Relaxed structures from a DFT study of interstitial V at the 30° Shockley partial in Si (Fd-3m)

They can include metastable forms and reference structures, such as a clean host or a free molecule. Learned potentials proposed many of the starting structures, and made any amorphous part.

The defect in the dipole's cell (Si576V, charge +2, net moment 3 μB), relaxed in r2SCAN:
577
Lattice="20.5541 -18.8822 0.9265 19.5229 18.8822 -0.7957 0 0 15.3992" pbc="T T T"
Si 11.993 9.029 -0.32
Si 27.559 9.834 -0.271
Si 16.5 5.89 -0.15
Si 25.374 6.673 -0.18
Si 25.358 9.021 -0.184
Si 14.233 9.808 -0.204
Si 14.26 12.175 -0.184
Si 16.55 3.534 -0.085
Si 23.226 3.527 -0.072
Si 23.168 5.878 -0.124
Si 18.726 6.668 -0.122
Si 18.706 9.023 -0.138
Si 20.929 9.806 -0.134
Si 20.938 12.162 -0.105
Si 23.157 12.949 -0.131
Si 16.501 12.95 -0.117
Si 23.193 15.305 -0.065
Si 21.017 2.738 -0.045
Si 16.561 15.309 -0.044
Si 18.802 16.104 -0.018
Si 12.379 -0.406 0.141
Si 18.912 -0.396 0.082
Si 14.551 0.393 0.068
Si 21.118 0.385 0.061
Si 12.422 -2.774 0.267
Si 25.758 -2.753 0.25
Si 28.088 -6.664 0.401
Si 10.288 -6.032 0.438
Si 10.285 -3.723 0.439
Si 30.329 -3.45 0.439
Si 30.323 -5.841 0.501
Si 8.047 -6.717 0.556
Si 5.875 -2.773 0.672
Si 32.6 -2.728 0.823
Si 5.951 -0.392 0.85
Si 3.787 0.409 0.941
Si 39.555 -0.411 1.066
Si 37.365 0.394 1.115
Si 4.065 2.763 1.163
Si 6.332 3.53 1.244
Si 32.828 -0.386 1.267
Si 6.377 5.894 1.319
Si 33.126 3.6 1.416
Si 33.143 5.932 1.473
Si 8.626 6.647 1.518
Si 28.659 6.748 1.536
Si 30.922 2.868 1.636
Si 28.686 9.084 1.63
Si 10.876 9.838 1.578
Si 9.185 -0.622 1.717
Si 10.949 2.697 1.68
Si 13.135 5.881 1.68
Si 26.484 5.886 1.739
Si 15.357 9.03 1.736
Si 13.173 3.519 1.762
Si 26.548 3.535 1.783
Si 19.842 5.88 1.813
Si 15.366 6.669 1.758
Si 22.06 6.664 1.803
Si 22.035 9.016 1.788
Si 17.589 9.809 1.783
Si 24.25 9.801 1.75
Si 24.252 12.15 1.776
Si 17.607 12.168 1.812
Si 19.836 12.952 1.829
Si 28.822 -0.391 1.932
Si 24.476 0.383 1.935
Si 17.678 2.745 1.863
Si 24.348 2.736 1.854
Si 19.896 3.526 1.868
Si 19.887 15.309 1.9
Si 22.112 16.106 1.884
Si 15.595 -0.395 2.042
Si 22.27 -0.404 1.976
Si 11.245 0.371 2.037
Si 17.801 0.394 2.004
Si 17.967 -16.12 2.093
Si 20.192 -15.32 2.08
Si 20.246 -12.963 2.148
Si 20.177 -3.534 2.113
Si 22.395 -2.756 2.117
Si 15.725 -2.749 2.129
Si 22.474 -12.177 2.168
Si 15.826 -12.149 2.203
Si 15.824 -9.802 2.227
Si 22.488 -9.819 2.197
Si 18.041 -9.02 2.193
Si 24.721 -9.042 2.244
Si 18.016 -6.668 2.18
Si 24.708 -6.681 2.221
Si 13.572 -5.897 2.243
Si 20.234 -5.888 2.17
Si 13.527 -3.545 2.194
Si 26.9 -3.533 2.217
Si 30.888 0.599 2.224
Si 11.39 -9.059 2.346
Si 26.94 -5.896 2.299
Si 9.168 -2.881 2.328
Si 29.126 -2.716 2.296
Si 29.201 -9.853 2.402
Si 11.378 -6.719 2.375
Si 31.451 -6.661 2.46
Si 6.939 -5.954 2.5
Si 6.96 -3.615 2.547
Si 33.7 -5.911 2.659
Si 33.748 -3.546 2.73
Si 7.255 0.366 2.698
Si 36.014 -2.776 2.814
Si 2.718 -0.408 2.86
Si 0.527 0.397 2.911
Si 36.296 -0.42 3.034
Si 34.128 0.376 3.121
Si 7.477 2.707 3.152
Si 34.203 2.76 3.291
Si 32.036 6.725 3.413
Si 9.747 3.434 3.537
Si 29.767 3.691 3.51
Si 9.752 5.825 3.477
Si 29.727 6.046 3.461
Si 11.992 9.03 3.531
Si 11.987 6.649 3.578
Si 14.23 9.813 3.649
Si 27.572 9.818 3.584
Si 14.316 2.74 3.728
Si 27.63 2.75 3.723
Si 16.493 5.885 3.7
Si 23.179 5.878 3.727
Si 18.719 6.665 3.727
Si 25.389 6.678 3.674
Si 18.705 9.022 3.71
Si 25.362 9.027 3.666
Si 20.928 9.807 3.715
Si 14.253 12.182 3.673
Si 20.944 12.164 3.742
Si 16.495 12.953 3.739
Si 23.165 12.952 3.716
Si 27.689 0.383 3.832
Si 21.024 2.739 3.801
Si 16.543 3.528 3.767
Si 23.232 3.525 3.774
Si 16.548 15.313 3.816
Si 23.214 15.309 3.78
Si 18.788 16.104 3.839
Si 18.954 -0.395 3.919
Si 25.515 -0.408 3.91
Si 14.438 0.39 3.949
Si 21.16 0.386 3.898
Si 21.278 -16.118 3.996
Si 16.89 -15.319 4.048
Si 23.519 -15.322 4.022
Si 19.056 -2.749 4.027
Si 12.224 -0.423 4.048
Si 16.937 -12.964 4.091
Si 23.577 -12.963 4.096
Si 19.153 -12.167 4.084
Si 19.148 -9.81 4.113
Si 21.373 -9.031 4.119
Si 21.35 -6.675 4.103
Si 16.904 -5.888 4.106
Si 23.577 -5.9 4.131
Si 16.847 -3.535 4.053
Si 23.522 -3.545 4.065
Si 12.414 -2.769 4.124
Si 25.743 -2.754 4.104
Si 25.819 -12.188 4.161
Si 25.843 -9.821 4.183
Si 14.714 -9.024 4.161
Si 14.69 -6.672 4.157
Si 12.503 -9.821 4.255
Si 28.084 -9.043 4.299
Si 28.092 -6.663 4.25
Si 10.242 -5.906 4.292
Si 30.331 -5.847 4.347
Si 10.224 -3.545 4.301
Si 30.343 -3.458 4.285
Si 8.045 -6.717 4.409
Si 5.916 -2.791 4.514
Si 6.132 -0.429 4.637
Si 32.631 -2.75 4.654
Si 3.924 0.391 4.745
Si 30.934 0.518 4.67
Si 33.013 -0.421 5.025
Si 39.496 -0.41 4.956
Si 37.302 0.392 5.02
Si 4.083 2.755 5.003
Si 6.346 3.52 5.077
Si 6.385 5.887 5.16
Si 33.155 3.6 5.257
Si 33.245 5.988 5.332
Si 30.932 2.734 5.373
V 30.927 5.179 5.427
Si 8.631 6.646 5.363
Si 10.874 9.84 5.429
Si 10.921 2.683 5.545
Si 13.126 5.871 5.533
Si 28.67 6.74 5.506
Si 28.694 9.079 5.503
Si 13.157 3.503 5.616
Si 26.526 3.537 5.641
Si 26.485 5.882 5.6
Si 15.36 6.661 5.608
Si 22.057 6.664 5.647
Si 15.355 9.024 5.584
Si 22.033 9.016 5.636
Si 17.588 9.804 5.631
Si 24.246 9.8 5.6
Si 24.246 12.148 5.63
Si 28.967 -0.375 5.691
Si 17.683 2.746 5.709
Si 24.33 2.735 5.711
Si 19.899 3.527 5.715
Si 19.841 5.88 5.658
Si 17.611 12.164 5.658
Si 19.84 12.951 5.675
Si 19.895 15.308 5.743
Si 22.122 16.107 5.724
Si 15.63 -0.395 5.846
Si 17.828 0.395 5.824
Si 24.44 0.384 5.833
Si 20.188 -15.319 5.936
Si 22.243 -0.406 5.856
Si 17.961 -16.122 5.956
Si 20.241 -12.962 6.005
Si 22.47 -12.173 6.021
Si 22.487 -9.813 6.048
Si 18.051 -9.014 6.045
Si 18.015 -6.663 6.035
Si 20.234 -5.888 6.023
Si 13.533 -3.546 6.042
Si 20.174 -3.534 5.966
Si 22.391 -2.757 5.971
Si 15.731 -2.748 5.97
Si 11.087 0.352 5.988
Si 15.916 -12.12 6.05
Si 15.827 -9.774 6.083
Si 24.722 -9.034 6.096
Si 24.715 -6.671 6.071
Si 13.578 -5.898 6.087
Si 26.95 -5.884 6.146
Si 26.914 -3.516 6.063
Si 29.153 -2.704 6.136
Si 11.387 -9.045 6.176
Si 11.379 -6.709 6.174
Si 29.201 -9.854 6.25
Si 31.445 -6.659 6.316
Si 9.141 -2.87 6.307
Si 6.931 -5.955 6.355
Si 6.941 -3.618 6.426
Si 33.691 -5.903 6.518
Si 33.733 -3.535 6.603
Si 35.995 -2.769 6.676
Si 2.779 -0.406 6.656
Si 0.586 0.397 6.721
Si 7.089 0.395 6.652
Si 36.159 -0.405 6.933
Si 9.14 -0.618 6.962
Si 33.949 0.414 7.045
Si 7.447 2.725 7.022
Si 34.163 2.777 7.183
Si 9.745 5.831 7.331
Si 32.053 6.754 7.313
Si 9.731 3.443 7.393
Si 29.854 3.52 7.392
Si 11.983 6.65 7.428
Si 11.992 9.029 7.38
Si 27.558 9.829 7.434
Si 16.498 5.889 7.548
Si 29.795 5.954 7.474
Si 25.373 6.675 7.526
Si 25.355 9.022 7.515
Si 14.232 9.809 7.496
Si 14.259 12.176 7.517
Si 27.853 0.418 7.637
Si 14.33 2.74 7.574
Si 27.647 2.769 7.553
Si 16.55 3.534 7.615
Si 23.222 3.527 7.63
Si 23.165 5.879 7.574
Si 18.724 6.668 7.577
Si 18.705 9.024 7.561
Si 20.928 9.806 7.566
Si 20.938 12.163 7.594
Si 23.156 12.95 7.569
Si 16.501 12.95 7.582
Si 23.192 15.306 7.634
Si 25.634 -0.395 7.73
Si 21.014 2.738 7.654
Si 16.561 15.309 7.657
Si 18.802 16.104 7.682
Si 21.291 -16.118 7.84
Si 12.378 -0.405 7.84
Si 18.912 -0.396 7.782
Si 14.55 0.394 7.767
Si 21.117 0.385 7.761
Si 16.868 -15.321 7.897
Si 23.531 -15.324 7.862
Si 23.583 -12.965 7.94
Si 19.146 -12.168 7.94
Si 16.84 -3.53 7.906
Si 23.532 -3.534 7.913
Si 19.049 -2.748 7.88
Si 16.926 -12.966 7.986
Si 25.825 -12.194 8.006
Si 19.148 -9.811 7.968
Si 25.845 -9.825 8.03
Si 14.715 -9.018 8.024
Si 21.374 -9.029 7.97
Si 14.683 -6.667 8.012
Si 21.356 -6.671 7.954
Si 16.897 -5.884 7.959
Si 23.584 -5.892 7.981
Si 12.421 -2.772 7.967
Si 25.761 -2.747 7.952
Si 12.493 -9.783 8.095
Si 28.084 -9.043 8.148
Si 28.088 -6.662 8.102
Si 10.286 -6.027 8.138
Si 10.283 -3.718 8.137
Si 30.33 -3.448 8.145
Si 30.323 -5.84 8.202
Si 8.047 -6.72 8.253
Si 5.875 -2.772 8.371
Si 32.6 -2.722 8.526
Si 5.951 -0.391 8.549
Si 3.786 0.409 8.641
Si 39.555 -0.411 8.766
Si 37.364 0.394 8.819
Si 4.064 2.764 8.863
Si 6.332 3.53 8.944
Si 32.822 -0.379 8.982
Si 6.377 5.894 9.019
Si 33.127 3.604 9.146
Si 33.149 5.936 9.204
Si 8.626 6.647 9.218
Si 28.687 9.084 9.332
Si 10.875 9.839 9.277
Si 9.184 -0.621 9.417
Si 10.948 2.697 9.38
Si 30.923 2.877 9.367
Si 13.135 5.881 9.379
Si 26.473 5.887 9.444
Si 28.653 6.747 9.379
Si 15.356 9.03 9.435
Si 13.172 3.519 9.461
Si 26.544 3.538 9.495
Si 19.84 5.88 9.51
Si 15.366 6.669 9.458
Si 22.057 6.664 9.501
Si 22.034 9.016 9.487
Si 17.589 9.809 9.483
Si 24.249 9.801 9.451
Si 24.252 12.15 9.475
Si 17.607 12.167 9.511
Si 19.836 12.952 9.528
Si 28.83 -0.382 9.644
Si 24.477 0.386 9.639
Si 17.677 2.746 9.563
Si 24.345 2.738 9.552
Si 19.895 3.526 9.568
Si 19.888 15.308 9.6
Si 22.112 16.106 9.583
Si 15.595 -0.394 9.742
Si 22.27 -0.402 9.676
Si 11.245 0.371 9.737
Si 17.801 0.394 9.704
Si 17.965 -16.12 9.798
Si 20.191 -15.319 9.777
Si 20.177 -3.533 9.813
Si 22.396 -2.754 9.818
Si 15.725 -2.747 9.829
Si 20.246 -12.963 9.855
Si 22.474 -12.177 9.868
Si 15.83 -12.146 9.912
Si 15.826 -9.798 9.937
Si 22.488 -9.818 9.898
Si 18.042 -9.018 9.895
Si 24.721 -9.041 9.944
Si 18.017 -6.666 9.882
Si 24.709 -6.679 9.922
Si 13.572 -5.895 9.947
Si 20.236 -5.886 9.87
Si 13.526 -3.542 9.893
Si 26.902 -3.529 9.918
Si 26.941 -5.893 9.999
Si 9.168 -2.88 10.029
Si 29.127 -2.71 9.999
Si 30.89 0.609 9.958
Si 29.201 -9.853 10.101
Si 11.389 -9.052 10.059
Si 11.376 -6.713 10.073
Si 31.451 -6.661 10.16
Si 6.939 -5.955 10.2
Si 6.96 -3.616 10.245
Si 33.7 -5.908 10.358
Si 33.747 -3.544 10.434
Si 7.254 0.366 10.398
Si 36.015 -2.778 10.515
Si 2.717 -0.407 10.559
Si 0.526 0.397 10.611
Si 36.295 -0.424 10.737
Si 34.131 0.376 10.828
Si 7.476 2.707 10.852
Si 34.211 2.755 11.018
Si 32.033 6.728 11.135
Si 9.747 3.434 11.237
Si 29.785 3.712 11.249
Si 9.753 5.825 11.177
Si 11.993 9.03 11.231
Si 29.801 6.018 11.263
Si 11.988 6.649 11.277
Si 14.231 9.813 11.348
Si 27.574 9.819 11.291
Si 14.316 2.74 11.428
Si 27.651 2.76 11.417
Si 16.494 5.885 11.399
Si 23.174 5.879 11.424
Si 18.72 6.666 11.427
Si 25.38 6.678 11.382
Si 18.705 9.023 11.41
Si 25.363 9.027 11.365
Si 20.928 9.807 11.415
Si 14.254 12.181 11.372
Si 20.944 12.164 11.442
Si 16.495 12.951 11.439
Si 23.165 12.951 11.416
Si 27.692 0.394 11.538
Si 21.024 2.74 11.501
Si 16.543 3.528 11.467
Si 23.233 3.526 11.476
Si 16.55 15.31 11.515
Si 23.214 15.309 11.479
Si 18.789 16.103 11.538
Si 18.955 -0.393 11.619
Si 25.521 -0.405 11.612
Si 14.438 0.391 11.649
Si 21.16 0.388 11.599
Si 21.275 -16.117 11.695
Si 16.889 -15.314 11.747
Si 23.517 -15.322 11.721
Si 19.057 -2.746 11.728
Si 12.225 -0.423 11.747
Si 16.923 -12.958 11.817
Si 23.577 -12.963 11.797
Si 19.141 -12.168 11.786
Si 19.147 -9.812 11.816
Si 21.371 -9.031 11.819
Si 21.351 -6.675 11.804
Si 16.906 -5.884 11.807
Si 23.577 -5.9 11.831
Si 16.848 -3.532 11.753
Si 23.524 -3.544 11.765
Si 12.414 -2.769 11.824
Si 25.744 -2.752 11.805
Si 25.819 -12.188 11.861
Si 12.514 -9.825 11.95
Si 25.844 -9.821 11.882
Si 14.716 -9.017 11.87
Si 14.695 -6.669 11.858
Si 28.092 -6.663 11.95
Si 28.084 -9.043 11.998
Si 10.244 -5.908 11.996
Si 30.331 -5.846 12.047
Si 10.225 -3.548 12.001
Si 30.345 -3.458 11.985
Si 8.045 -6.717 12.108
Si 5.916 -2.792 12.213
Si 6.131 -0.43 12.336
Si 32.629 -2.741 12.354
Si 3.924 0.391 12.444
Si 30.937 0.605 12.415
Si 32.987 -0.411 12.722
Si 39.496 -0.411 12.656
Si 37.303 0.393 12.72
Si 4.082 2.755 12.702
Si 6.345 3.519 12.777
Si 6.386 5.887 12.86
Si 33.135 3.613 12.953
Si 33.151 5.949 13.03
Si 30.94 2.857 13.071
Si 8.632 6.645 13.063
Si 10.875 9.84 13.128
Si 10.921 2.682 13.245
Si 13.127 5.87 13.233
Si 28.687 6.73 13.207
Si 28.689 9.065 13.205
Si 13.157 3.503 13.316
Si 26.537 3.543 13.338
Si 26.496 5.894 13.296
Si 15.361 6.661 13.308
Si 22.058 6.664 13.348
Si 15.355 9.024 13.283
Si 22.034 9.015 13.336
Si 17.589 9.804 13.332
Si 24.248 9.8 13.301
Si 24.247 12.148 13.33
Si 28.988 -0.366 13.386
Si 17.683 2.747 13.409
Si 24.341 2.739 13.41
Si 19.9 3.527 13.415
Si 19.842 5.881 13.358
Si 17.611 12.163 13.358
Si 19.84 12.95 13.375
Si 19.895 15.307 13.442
Si 22.122 16.106 13.423
Si 15.631 -0.395 13.546
Si 17.828 0.396 13.524
Si 24.441 0.386 13.532
Si 20.186 -15.318 13.636
Si 22.244 -0.405 13.555
Si 17.961 -16.12 13.655
Si 20.237 -12.961 13.705
Si 22.467 -12.173 13.721
Si 22.487 -9.814 13.748
Si 18.041 -9.019 13.745
Si 18.015 -6.667 13.734
Si 20.233 -5.888 13.722
Si 13.534 -3.548 13.742
Si 20.174 -3.534 13.665
Si 22.391 -2.756 13.671
Si 15.731 -2.748 13.67
Si 11.088 0.351 13.688
Si 15.832 -12.148 13.752
Si 15.827 -9.8 13.782
Si 24.722 -9.036 13.795
Si 24.715 -6.673 13.771
Si 13.577 -5.9 13.787
Si 26.95 -5.885 13.845
Si 26.917 -3.517 13.762
Si 29.154 -2.698 13.831
Si 29.202 -9.855 13.95
Si 11.387 -9.059 13.876
Si 11.381 -6.723 13.874
Si 31.446 -6.66 14.014
Si 9.143 -2.873 14.008
Si 6.932 -5.955 14.054
Si 6.942 -3.618 14.125
Si 33.692 -5.903 14.217
Si 33.734 -3.535 14.297
Si 35.996 -2.771 14.374
Si 2.78 -0.407 14.356
Si 0.587 0.397 14.42
Si 7.089 0.394 14.351
Si 36.16 -0.408 14.63
Si 9.141 -0.62 14.661
Si 33.953 0.412 14.732
Si 7.447 2.724 14.721
Si 34.171 2.772 14.852
Si 9.746 5.83 15.031
Si 32.035 6.726 14.973
Si 9.731 3.442 15.092
Si 29.845 3.54 15.072
Si 29.844 5.899 15.066
Si 11.984 6.65 15.128
Si 27.845 0.41 15.323
Si 14.33 2.74 15.274
Si 27.658 2.756 15.252
Si 25.633 -0.404 15.427
Si 21.29 -16.118 15.54
Si 16.869 -15.318 15.597
Si 23.53 -15.324 15.563
Si 23.583 -12.965 15.638
Si 19.134 -12.17 15.638
Si 16.84 -3.531 15.605
Si 23.53 -3.539 15.612
Si 19.049 -2.748 15.579
Si 16.913 -12.961 15.662
Si 25.826 -12.195 15.705
Si 19.147 -9.814 15.664
Si 25.846 -9.826 15.729
Si 14.71 -9.023 15.714
Si 21.371 -9.031 15.669
Si 14.684 -6.673 15.709
Si 21.355 -6.674 15.652
Si 16.895 -5.884 15.657
Si 23.582 -5.896 15.679
Si 12.498 -9.811 15.794
Si 28.085 -9.044 15.847
